Computed values

- Mg3Au (P-3c1), (10-11) surface, ending in half a plane of MgAu over Mg: DFT (r2SCAN) outward relaxation of surface Mg atoms relative to the slab center -0.21 angstrom, outward relaxation of surface Au atoms relative to the slab center -0.33 angstrom
- SrPdF4 (I4/mcm), (112) face, F termination above 2 F: DFT (r2SCAN) outward relaxation of surface F atoms relative to the slab center -0.07 angstrom
- Zr6CuAs2 (P-62m), (10-10) face, Zr termination above As, Zr and Zr2Cu: DFT (r2SCAN) outward relaxation of surface Zr atoms relative to the slab center -0.30 angstrom
- fluorite-type HoH2, (110) face, half a layer of HoH2 termination above HoH2: DFT (r2SCAN) outward relaxation of surface Ho atoms relative to the slab center -0.22 angstrom, outward relaxation of surface H atoms relative to the slab center 0.07 angstrom
- YCuSe2 (C2/m), (100) face, Cu termination above Se: DFT (r2SCAN) outward relaxation of surface Cu atoms relative to the slab center -0.44 angstrom
- Zr6CoAl2 (P-62m), (10-10) face, Zr termination above Al: DFT (r2SCAN) outward relaxation of surface Zr atoms relative to the slab center -0.10 angstrom
- SrTa2O6 (C2/m), (110) surface, ending in O over O and Ta: DFT (r2SCAN) outward relaxation of surface O atoms relative to the slab center 0.10 angstrom
- 1T-PtS2 (P-3m1), (0001) face, S termination above Pt: r2SCAN+rVV10 outward relaxation of surface S atoms relative to the slab center 0.04 angstrom
- Zr8Si (I4/mmm), (100) face, Zr termination above 2 Zr: DFT (r2SCAN) outward relaxation of surface Zr atoms relative to the slab center -0.19 angstrom
- WSiO5 (C2/c), (110) surface, ending in Si over 2 O: DFT (r2SCAN) outward relaxation of surface Si atoms relative to the slab center -1.10 angstrom
- LaNi2P2 (I4/mmm), (103) face, Ni termination above P: DFT (r2SCAN) outward relaxation of surface Ni atoms relative to the slab center -0.62 angstrom
- cubic K2PtBr6 (Fm-3m), (110) face, 2 Br termination above K2PtBr2: r2SCAN+rVV10 outward relaxation of surface Br atoms relative to the slab center -0.07 angstrom